Compound, System, Theory, Remark, Result
fully OH-passivated Si(111) (one group on each first-layer atom), "band of the Si-O stretch of OH bonded to Si (5 modes per cell) at the reacting site before the step O-H* + SiMe3(NMe2) → O-SiMe3* + HNMe2, 1.2 nm² cell", r²SCAN+rVV10, not checked against measurements; an idealized termination, IR band intensity per simulation cell (electric field along the surface normal) 220 km/mol
amorphous In-Ga-Zn oxide (In:Ga:Zn = 3:1:2), "O atom (neighbours Ga at 1.83 Å (which has 4 O), In at 2.11 Å (5 O), Zn at 2.18 Å (4 O), In at 2.33 Å (6 O); 1.65 Å from the defect) at an O vacancy (charge +2; the missing O was bonded to 1 In, 2 Ga and 1 Zn; nearest metals Zn at 2.2 Å, Ga at 2.3 Å, Ga at 2.4 Å, In at 2.5 Å and Zn at 3.4 Å)", LAK ΔSCF on r²SCAN geometries, "not checked against measurements; a learned potential made the glass; without the cell's charged background, about 0.2 eV higher per unit of positive charge", XPS chemical shift ΔEb of the O 1s level relative to its mean in the defect-free film 0.75 eV
W diffusion along the (10-11)[1-210] symmetric tilt grain boundary in hcp Ru, -, DFT (r2SCAN), this method missed its lab check, energy barrier for migration along [1-210] of the pair formed by W on a Ru site and a Ru vacancy 2.01 eV; energy barrier for migration along [10-1-2] of the pair formed by W on a Ru site and a Ru vacancy 2.59 eV
gas-phase dissociative electron attachment e⁻ + Co(CO)2(NO)(NCMe) → Co(CO)2(NCMe)⁻ + NO, NCMe: acetonitrile, PBE0-D3(BJ)//ωB97X-D3(BJ), not checked against measurements; the double hybrid and the other functionals disagree, thermochemical threshold at 0 K 0.14 eV